La<sub>2</sub>BiO<sub>2</sub> (I4/mmm), neodymium atom occupying a lanthanum lattice site, 1-in-10 replacement
functional: PBEsol
total spin magnetic moment of the cell: 3.063 μB
largest local magnetic moment (spin contribution): 2.897 μB

lead(II) molybdate (C2/c), neutral vacancy on the oxygen sublattice, 24-atom supercell
functional: PBEsol
total spin magnetic moment of the cell: 2 μB
largest local magnetic moment (spin contribution): 1.270 μB